r2SCAN+rVV10 with HSE06 band edges run on 2D heterostructure MoS2/GaSe finished: CBO (MoS2 relative to GaSe) = -0.788 eV
r2SCAN+rVV10 with HSE06 band edges run on 2D heterostructure MoSi2N4/MoxW1−xSe2 (x = 0.5) finished: CBO (MoSi2N4 relative to Mo0.5W0.5Se2) = 0.064 eV
r2SCAN+rVV10 with HSE06 band edges run on 2D heterostructure MoSeS/MoS2 finished: CBO (MoSeS relative to MoS2) = -0.198 eV
r2SCAN+rVV10 with HSE06 band edges run on 2D heterostructure GeSe/SnSe2 (remark: unreliable, as it has next to no gap) finished: CBO (GeSe relative to SnSe2) = 1.336 eV
r2SCAN+rVV10 with HSE06 band edges run on 2D heterostructure PtSeS/WSi2N4 finished: CBO (PtSeS relative to WSi2N4) = -1.638 eV
r2SCAN+rVV10 with HSE06 band edges run on 2D heterostructure MoxW1−xTe2 (x = 0.75)/GaS finished: CBO (Mo0.75W0.25Te2 relative to GaS) = -0.125 eV
r2SCAN+rVV10 with HSE06 band edges run on SnSe2 on WTeSe finished: CBO (SnSe2 relative to WTeSe) = -1.042 eV
r2SCAN+rVV10 with HSE06 band edges run on 2D heterostructure HfS2/WSi2N4 finished: CBO (HfS2 relative to WSi2N4) = -1.947 eV
r2SCAN+rVV10 with HSE06 band edges run on 2D heterostructure MoxW1−xSe2 (x = 0.75)/HfSe2 finished: CBO (Mo0.75W0.25Se2 relative to HfSe2) = 0.962 eV
r2SCAN+rVV10 with HSE06 band edges run on 2D heterostructure HfSeS/GeSe finished: CBO (HfSeS relative to GeSe) = -1.406 eV
r2SCAN+rVV10 with HSE06 band edges run on PtSeTe on WTeSe finished: CBO (PtSeTe relative to WTeSe) = 0.160 eV
r2SCAN+rVV10 with HSE06 band edges run on 2D heterostructure MoxW1−xS2 (x = 0.5)/PtSe2 finished: CBO (Mo0.5W0.5S2 relative to PtSe2) = 0.142 eV
r2SCAN+rVV10 with HSE06 band edges run on ZrSe3 on InSe finished: CBO (ZrSe3 relative to InSe) = -0.479 eV
r2SCAN+rVV10 with HSE06 band edges run on 2D heterostructure WTeS/MoSTe finished: CBO (WTeS relative to MoSTe) = -1.032 eV
r2SCAN+rVV10 with HSE06 band edges run on 2D heterostructure ZrNCl/MoSe2 finished: CBO (ZrNCl relative to MoSe2) = -0.703 eV
r2SCAN+rVV10 with HSE06 band edges run on 2D heterostructure MoxW1−xS2 (x = 0.5)/WSi2N4 finished: CBO (Mo0.5W0.5S2 relative to WSi2N4) = -1.051 eV